Simulation summary

Q: What does r2SCAN meta-GGA give for AgMn(SeO4)2 (space group P-1)?
A: The elastic constant (C24) is 1.1 GPa, the elastic constant (C25) is 3.6 GPa, the elastic constant (C26) is 5.5 GPa, the elastic constant (C34) is 7.2 GPa, the elastic constant (C35) is 4.1 GPa and the elastic constant (C36) is 2.4 GPa.

Q: What does r2SCAN+rVV10 give for C2H4Li2N2O6S (space group P21/c)?
A: The elastic constant (C44) is 14.3 GPa, the elastic constant (C55) is 19.3 GPa, the elastic constant (C66) is 23.1 GPa, the elastic constant (C15) is 6.7 GPa, the elastic constant (C25) is 4.2 GPa and the elastic constant (C35) is 2.2 GPa.